Compound & Symmetry & System & Theory & Remark & Result \\
\hline
LuCuSSe & I4_1md, tetragonal & - & PET-MAD-S 1.6 (machine-learned potential) & - & lowest optical phonon at the zone centre (negative if imaginary) -107.6 cm⁻¹ \\
Li2TaPO6 & R-3, rhombohedral & - & DFT-PBE & - & elastic constant C33 313.6 GPa; elastic constant C44 149.9 GPa \\
Ba2ScTaO6 & P4/mmm, tetragonal & - & DFT-PBE & doubtful & electron effective mass 0.45 m_e \\
InGaSe2 & - & sheet, +2% uniaxial strain along a shortest lattice vector & PET-OMat-S+D3(BJ) (machine-learned potential) & - & energy relative to the unstrained cell 2.107 meV/atom; uniaxial stress, positive in tension 1.012 N/m \\
Ga2InP3 & P3m1, trigonal & - & PET-OMAD-S (machine-learned potential) & - & volume 21.9 Å³/atom \\
CaHgOS & P6_3mc, hexagonal & +1.6% biaxial strain in the (0001) plane & DFT-PBEsol & - & volume 19.7 Å³/atom \\
W4GeC3 & P-43m, cubic & - & DFT-PBE & - & density of states within about 0.2 eV of the Fermi level 0.462 states/eV per atom \\
MoReS4 & - & sheet & PW91+SOC & - & work function 4.59 eV \\
GeSi2 & Imm2, orthorhombic & at 0.5 GPa & DFT (LDA) & - & lowest optical phonon at the zone centre (negative if imaginary) 103.5 cm⁻¹ \\
SrScCuS3 & Cmcm, orthorhombic & - & MACE-MPA-0 (machine-learned potential) & - & formation energy -1.62 eV/atom \\
NiCu3 & Pmm2 & - & vdW-DF & doubtful: it includes the strain energy of another functional's geometry & formation energy 0.08 eV/atom \\
HgZnSiSe2S2 & P-4, tetragonal & +1.5% biaxial strain in the (110) plane & PBE0 & - & theoretical smallest direct gap 2.971 eV \\
BiSbSe3 & Cm, monoclinic & - & PBE+D3(BJ) & doubtful: the gap is so narrow that the bands may be inverted & electron effective mass 0.14 m_e \\
MgCdZn2Si2O8 & C2 & -1.5% biaxial strain in the (010) plane, other dimensions held & DFT-PBEsol & - & electron effective mass 0.34 m_e \\
Ag3Cu3Sn2 & Pmm2 & - & PET-OMAD-S (machine-learned potential) & without LO-TO splitting & highest zone-center phonon 190 cm-1 \\
Co2PdNi2 & R-3m, rhombohedral & +2% biaxial strain in the (0001) plane & DFT-PBE & - & density of states within about 0.2 eV of the Fermi level 1.283 states/eV per atom; spin polarisation near the Fermi level -75.62 %; largest spin moment on one atom 1.809 μB \\